bare α-Al2O3(0001) slab, ordered monolayer of the carboxylic acid C7H6O2 (R-COOH → RCOO* + H*, R = phenyl, H* on a surface anion) by optB88-vdW on rev-vdW-DF2 geometries (remark: not checked against measurements; a small difference, which magnifies errors) → reaction energy per added molecule (on going from 2.56 to 3.41 per nm², negative if favourable) -3.2 eV, reaction energy per added molecule (on going from 3.41 to 5.11 per nm², negative if favourable) -2.4 eV
(0001) surface of β-Si3N4 bearing 6.0 NH2 and 6.0 NH per square nanometer, band of the N-H stretch of hydrogen-bonded NH2 bonded to Hf and Si (one mode per cell) at the reacting site after the step N-HfCl3* + NH3 → N-HfCl2(NH2)* + HCl (earlier: HfCl4 binds at N-H and loses Cl as HCl), 1.5 nm² cell by r2SCAN+rVV10 (remark: not checked against measurements; the product may have lower forms) → infrared intensity (per cell, field normal to the surface) 19 km/mol
Hf1 O4 Zr1 (Pc, no. 7), pair made of hydrogen at an interstitial site and a tungsten-for-hafnium substitution, an ordered alloy, in its lowest form at each charge by DD-r2SCAN (remark: the supercell may bias an open shell's anisotropy; not checked against measurements) → lowest principal value of the elastic dipole (positive if it expands the crystal) (charge 0) -4.6 eV, middle principal value of the elastic dipole (positive if it expands the crystal) (charge 0) -2.4 eV, highest principal value of the elastic dipole (positive if it expands the crystal) (charge 0) -0.2 eV
the reaction Ti(N(CH3)2)4* → Ti(N(CH3)2)3* + N(CH3)2* on Al-terminated γ-TiAl(110) by rev-vdW-DF2 (remark: this method missed its lab check) → activation barrier from the adsorbed reactant 0.07 eV, energy of the transition state relative to the gas-phase reactant -1.51 eV
C1 Si1 (P6_3mc, no. 186), 4H polytype, in biaxial tension in (11-20), equal strains in the plane, free along its normal by r2SCAN (remark: not checked against measurements) → ideal biaxial strength (first peak of the true stress) 46.3 GPa, engineering biaxial strain at the peak stress 16 %, ratio of the ideal strength to the biaxial modulus 0.080
Hf1 O2 (Pca2_1, no. 29), pair made of a carbon-for-oxygen substitution and a carbon-for-oxygen substitution, in its lowest form at each charge by HSE06 (remark: the supercell may bias an open shell's anisotropy; not checked against measurements) → transition level above the valence band top at a hydrostatic volume change of -1.5% (+2/+1) 3.378 eV, transition level above the valence band top at a hydrostatic volume change of +1.5% (+2/+1) 3.431 eV, transition level above the valence band top at -2% biaxial strain in the (001) plane (+2/+1) 3.409 eV, transition level above the valence band top at +2% biaxial strain in the (001) plane (+2/+1) 3.411 eV, transition level above the valence band top at -1% strain under uniaxial stress along [100] (+2/+1) 3.406 eV, transition level above the valence band top at +1% strain under uniaxial stress along [100] (+2/+1) 3.402 eV
gaseous CH3C(CH2)CH3, 10 Pa in 100 Pa of N2 by unimolecular rate theory on CCSD(T)//PBE0-D3(BJ) (remark: the same calculation in ωB97M-V missed its lab check on main-group rates; faster routes may be missing) → log10 of an upper bound on the total one-step unimolecular decomposition rate in s⁻¹ (100 °C) -34.3, log10 of an upper bound on the total one-step unimolecular decomposition rate in s⁻¹ (200 °C) -23.3, log10 of an upper bound on the total one-step unimolecular decomposition rate in s⁻¹ (300 °C) -16.2, log10 of an upper bound on the total one-step unimolecular decomposition rate in s⁻¹ (400 °C) -11.1, temperature at which an upper bound on the total one-step unimolecular decomposition rate reaches 0.01 s⁻¹ 705 °C
alpha-cristobalite SiO2(101) bearing 4.9 × 10¹⁴ F atoms/cm², after subsequent adsorption of 0.6 × 10¹⁴ HF molecules/cm², 1.63 nm² cell by r2SCAN+rVV10 (remark: a rebuilt layer, which a real surface needn't reach) → number of broken back bonds in the cell 1
the reaction Rh(C2H4)2(Cp)* + H* → Rh(C2H4)2* + CpH* on Rh(111) by rev-vdW-DF2 (remark: this method puts whole depositions too far uphill) → reaction energy (each species adsorbed separately) -1.26 eV
the gas-phase ion-pair formation e⁻ + Ge(NH2)2 → Ge(NH2)⁺ + NH2⁻ + e⁻ by r2SCAN-D4//ωB97X-D3(BJ) (remark: not checked against measurements) → thermochemical threshold energy at 0 K 9.89 eV
Ta grown pseudomorphically on Rh(110), 3 monolayers by r2SCAN+rVV10 (remark: the slab's magnetism may be an artefact) → work function 4.16 eV, shortest distance from the first layer to substrate Rh 2.68 Å, Bader charge per atom of the first layer 0.79 e, magnitude of the top layer's Hirshfeld spin moment per atom 0.42 μB, top layer's d-band centre relative to the Fermi level 0.96 eV
CHCHCHCH(C)O* on Mo(111) by rev-vdW-DF2 → net Bader charge on the adsorbate -2.40 e, work function change on adsorption (one adsorbate per 1.2 nm²) -0.15 eV, highest harmonic wavenumber of the adsorbate 2979 cm-1
NH2N* dissociation to NH2* and N* on HfN(100) with mixed Hf/N termination by r2SCAN+rVV10//rev-vdW-DF2 (remark: not checked against measurements; the program warned about an electronic state) → reaction energy (each species adsorbed separately) -1.27 eV
OH-terminated amorphous InGaZnO4 (6.9 OH nm⁻²), Si atom (in Cl5Si2; bonded to 2 Cl and Si, and to O of the surface) of the adsorbed product of the step O-H* + Si2Cl6 → O-Si(SiCl3)Cl2* + HCl (SiCl3 = trichlorosilyl), coverage 0.86 per nm² by r2SCAN on r2SCAN+rVV10 geometries (remark: one small patch, and a learned potential made the glass; the surface is metastable, as it has a lower form; the product may have lower forms) → Bader charge of Si (ground state) 2.36 e, Bader charge of Si (with the core hole, counting its charge) 1.68 e, adsorbate's gain of Bader electrons with the core hole (which overstates the charge transfer) 0.28
Li2RhAl (F-43m), averaged over orientations, single crystal with fully diffuse surfaces by RPBE + a Boltzmann size-effect model (remark: not checked against measurements; its bulk resistivity comes from a calculation that missed its lab check) → square-wire resistivity at 295 K (5 nm wide) 26.6 μΩ cm, square-wire resistivity at 295 K (10 nm wide) 17.0 μΩ cm, square-wire resistivity at 295 K (20 nm wide) 12.1 μΩ cm, square-wire resistivity at 295 K (50 nm wide) 9.29 μΩ cm
vacancy-compensated Mg-doped Pca2₁ Hf0.5Zr0.5O2, Mg on 3.12% of cation sites and vacancies on 1.56% of O sites, (001) film at +2% biaxial strain, one quasi-random Zr16Hf15MgO63 cell by r2SCAN+rVV10 → effective coordination number of Mg 5.1, mean bond length of Mg 2.090 Å, effective coordination number of Hf 6.6, mean bond length of Hf 2.139 Å, effective coordination number of Zr 6.5, mean bond length of Zr 2.153 Å
WHOF3* on W(110) by rev-vdW-DF2 (remark: some starts fell apart, so it may be short-lived) → W-O bond length within the adsorbate 2.20 Å
amorphous In-Ga-Zn oxide (In:Ga:Zn = 2:1:3), nearest metal to an H on metal at an O vacancy holding one H (charge -1; with two electrons trapped on metals) by r2SCAN (remark: such values missed their lab check; a learned potential made the glass; some sites may ionize in a larger cell; some sites include a lasting rearrangement of the glass; most sites are probably less stable than at charge +1) → size of the quadrupole coupling C_Q of ⁶⁷Zn (mean over 5 sites where that is Zn) 27.4 MHz, size of the quadrupole coupling C_Q of ⁶⁷Zn (lowest of 5 sites where that is Zn) 22.7 MHz, size of the quadrupole coupling C_Q of ⁶⁷Zn (highest of 5 sites where that is Zn) 37.9 MHz, scatter (1σ) of the size of the quadrupole coupling C_Q of ⁶⁷Zn (over 5 sites where that is Zn) 6.1 MHz
amorphous InGaZnO_x (In/Ga/Zn molar ratio 1/3/6), Ga atom (bonded to 4 O at 1.84 to 1.93 Å), defect-free, quenched sample 3 by r2SCAN (remark: such values missed their lab check; a learned potential made the glass) → quadrupole coupling C_Q of ⁷¹Ga 18.2 MHz, field-gradient asymmetry η 0.21
rutile-type TiO2 with 2 substitutional Er on the Ti sublattice and 1 vacancy on the O sublattice per 8-formula-unit cell, lowest arrangement found, stress-free, space group Imm2, the ideal rutile cell's axes a ≤ b, single domain at 0 K and fixed strain by LDA (remark: the same calculation in r2SCAN+rVV10 missed its lab check; undoped rutile TiO2 comes out much too soft) → permittivity between fields of ±1 MV/cm (along c) 38.1, polarization induced by 1 MV/cm (along c) 3.28 μC/cm², energy density stored at 1 MV/cm (along c) 1.64 J/cm³
w-AlN with 6.25% Hf and 2.08% compensating vacancies on the cation sublattice, (0001) film at 0% biaxial strain, one quasi-random Al44Hf3N48 cell by LDA (remark: not checked against measurements) → static permittivity perpendicular to c (at fixed strain) 8.60, static permittivity along c (at fixed strain) 10.49
In1 Ir1 Li2 (F-43m, no. 216), averaged over orientations, single crystal with fully diffuse surfaces by RPBE + a Boltzmann size-effect model (remark: not checked against measurements; its bulk resistivity comes from a calculation that missed its lab check) → square-wire resistivity at 295 K (5 nm wide) 31.9 μΩ cm, square-wire resistivity at 295 K (10 nm wide) 20.2 μΩ cm, square-wire resistivity at 295 K (20 nm wide) 14.2 μΩ cm, square-wire resistivity at 295 K (50 nm wide) 10.7 μΩ cm
cyclo[CH(SiH3)CHCHCHCH]* → cyclo[CH(SiH2)CHCHCHCH]* + H* on Co/Si-terminated CoSi2(110) by optB88-vdW//rev-vdW-DF2 (remark: not checked against measurements) → reaction energy (each species adsorbed separately) -0.66 eV
an O vacancy holding two H in amorphous In-Ga-Zn oxide (In:Ga:Zn = 3:2:1), mean over sites by HSE06 (relaxed in HSE06) + transition-state theory with r2SCAN prefactors (remark: a learned potential made the glass; not checked against measurements; in r2SCAN it would probably ionise first at some sites) → log10 of the lowest-barrier hop's rate per second (charge 0, H moves among the metals, at 100 °C) 1.5, log10 of the lowest-barrier hop's rate per second (charge 0, H moves among the metals, at 250 °C) 4.7, log10 of the lowest-barrier hop's rate per second (charge 0, H moves among the metals, at 400 °C) 6.4
substitutional S on the Ni site at the Σ7(321)[-111] symmetric tilt grain boundary in CsCl-type NiAl, 1.09 solute atoms per nm² by r2SCAN + Landauer transport (remark: this method missed its lab check on pure metals' clean boundaries; may not be converged) → specific resistance added to the clean boundary's 0.255 fΩ m², specific resistance 0.994 fΩ m², mean electron reflection probability 50.9 %, Landauer conductance per area 0.5123 ×10¹⁵ S/m²
Si0.5Ge0.5(100)-(2×1) slab with every dimer atom bonded to a single H, etch step Cl2(g) → Cl (on a further Si) + Cl (on a further Si), with the surface's Ge-Si and Ge-Si parted (the first reaction of Cl2 near the Ge-Ge back bond of (*Ge)2(*SiH)GeH), 1.22 nm² cell by RPBE//r2SCAN+rVV10 (remark: not checked against measurements; one random arrangement of the alloy; the path was followed in a higher electronic state) → reaction energy (from the separated reactants to the product) -0.64 eV
SiH2I* → SiH2* + I* on Ni/Si-terminated NiSi(111) by RPBE//rev-vdW-DF2 (remark: not checked against measurements) → reaction energy (each species adsorbed separately) -0.54 eV
Si(111), with one H on each top Si atom, ordered monolayer of the alkene C14H25F3 (Si-H* + R-CH=CH2 → Si-CH2CH2R*, R = 12,12,12-trifluorododecyl), 3.13 molecules per nm², 2 per cell by rev-vdW-DF2 (remark: this kind of calculation missed its lab check; such changes were mostly too negative) → change in work function on coating (the step in the vacuum level, with no band bending) -0.10 eV
Cd1 Te1 (F-43m, no. 216), Shockley partial of 30° character, Burgers vector 1/6⟨112⟩, line along ⟨110⟩, glide plane (111), core structure: shuffle set, without the glide set's core column, dipole array with cores 21 Å apart by r2SCAN (remark: not checked against measurements; the cell has little or no gap, so it may not be converged) → core energy (core radius b, mean of the Cd and Te cores) 0.349 eV/Å, line energy (core, elastic and stacking fault parts, mean of the Cd and Te cores) 0.453 eV/Å
single gas-phase pair of neutral O and Ni atoms, lowest electronic state found by scalar-relativistic r2SCAN → energy of the next electron configuration found above the lowest (1.1 Å apart) 0.54 eV, energy of the next electron configuration found above the lowest (1.2 Å apart) 0.63 eV, energy of the next electron configuration found above the lowest (1.3 Å apart) 0.67 eV, energy of the next electron configuration found above the lowest (1.4 Å apart) 0.66 eV
P21/c ZrO2 with 6.25% of the cations replaced by Gd, charge-balanced by O vacancies at 1.56% site concentration, stress-free, one quasi-random Zr30Gd2O63 cell by HSE06 on r2SCAN+rVV10 geometries (remark: not checked against measurements) → energy relative to the polar Pca21 phase -52.3 meV per formula unit
the transition state of the gas-phase ligand exchange Ir(acac)(CO)2 + Si2H6 → IrH(CO)2 + CH3C(O)CHC(CH3)OSiH2SiH3, singlet path, step 2 of 2; acac: acetylacetonate by ωB97X-D3(BJ) → Si-O distance (bond that the reaction forms) 1.89 Å, Si-O Mayer bond order (bond that the reaction forms) 0.59